Simulation summary

Compound; Symmetry; Case; Method; Conduction-band effective mass [mₑ]
LaCo3B4O12; R32; +1% biaxial strain in the (0001) plane; LAK; 2.20
Al5PAs2Sb2; Cm, #8; -; mBJ; 0.41